ordered Si₀.₅Sn₀.₁₂₅Ge₀.₃₇₅ (No. 221) was studied in DFT (PBE), where its bulk modulus equals 77 GPa.

Within DFT (PBEsol), LiBiSeTe (No. 31) is found to have a bulk modulus of 30 GPa.

Within DFT (LDA), GeSSe (No. 156) is found to have a bulk modulus of 42 GPa.

SnBiSbTe₄ (No. 160) was studied in DFT (LDA), where its bulk modulus equals 42 GPa.

Within PET-OMat-S (machine-learned potential), Ru₂Rh₄CoPtAl₈ (No. 107) is found to have a bulk modulus of 187 GPa.

Cd2SiGeAs4 (I-4) was studied in DFT (r2SCAN), where its bulk modulus equals 65 GPa.

Fe₅Ni (No. 65) was studied in SevenNet-0 (machine-learned potential), where its bulk modulus equals 82 GPa.

GaAlAsSb (No. 25) was studied in DFT (PBE), where its bulk modulus equals 54 GPa.